DFT results

HSE06 predicts that Cl₃CsSi (space group R3m) has a calculated energy band gap of 3.29 eV. r2SCAN+U gives Mn5CrO8 (space group C2/m) a volume per atom of 11.1 A^3/atom. PBE gives PdRuTi₂ (space group Fm3̄m) a net magnetic moment μ of 0.00 μ_B/atom. r²SCAN gives CuLuSi (space group P6₃/mmc) a D_calc of 8.50 g/cm^3, a formation energy ΔEcp relative to the most competing phases of -44 meV atom⁻¹, an atomization energy per atom of 4.98 eV per atom and a N(EF) of 0.34 per eV per atom. r²SCAN gives H₂MgO₄Si (space group Pm) a calculated energy band gap of 5.90 eV. r²SCAN predicts that GeMnTe₃ (space group P3̄1m) has a net magnetic moment μ of 0.80 μ_B/atom. r²SCAN predicts that Co₂Gd₄Mg₃ (space group P2/m) has a heat of formation of -0.09 eV per atom. r²SCAN gives OsPa (space group Cmcm) a formation energy ΔEcp relative to the most competing phases of -181 meV atom⁻¹ and a N(EF) of 0.67 per eV per atom.